Calculated properties

Within r2SCAN+rVV10, the LaPd$_3$(110)/cubic C(110) interface is found to have a shortest distance across of 2.09 Å. the ZnWO$_4$(110)/AlAsO$_4$(01$\bar{1}$2) interface, lattice match 3 was studied in r2SCAN+rVV10, where its shortest distance across equals 1.66 Å.